* ScTiMn4 in F-43m, spins up-up-down-down: MS-PBEl (remark: doubtful: it includes the strain energy of another functional's geometry) energy relative to the parallel start -1.188 meV per Mn atom
* hexagonal TiMnAs in No. 189, up-up-down spin configuration: LDA+SOC (remark: doubtful: it includes the strain energy of another functional's geometry) energy relative to the parallel start -3.522 meV per Mn atom
* hexagonal MnPdP in No. 189, 120° spin structure: r2SCAN meta-GGA (remark: doubtful) energy relative to the parallel start 37.01 meV per Mn atom
* cubic TiMnRuAl in No. 216, up-up-down-down spin configuration: r2SCAN meta-GGA (remark: doubtful: it includes the strain energy of another functional's geometry) energy relative to the parallel start 63.24 meV per Mn atom